| crystal | method | shortest adsorbate-to-substrate Br–Ta bond distance [Å] | bromine–hydrogen bond length in the adsorbate [Å] |
|---|---|---|---|
| HBr/ε-TaN(10-11) (N-terminated surface) | rev-vdW-DF2 | 2.67 | 1.52 |